When HgLi$_{2}$SiS$_{3}$Te (Cm) is calculated with r2SCAN+D3(BJ)-ATM, the heat of formation is -0.91 eV/atom.
We ran r²SCAN on PbGeSi4 (Cm) and found that its maximum zone-centre vibrational frequency of the computational cell is 500.8 cm-1.
We ran r2SCAN+SOC on RhV$_{2}$C (P6$_{3}$/mmc) and found that its heat of formation is -0.58 eV/atom.
When SnS$_{2}$ (Ibam) is calculated with r2SCAN+D3(BJ), the calculated band gap E$_{g}$ is 2.45 eV. When SnS2 (CdI2 type, P-3m1) is measured, the band gap is 2.22 eV (single crystal, 300 K, indirect, allowed transitions, optical absorption).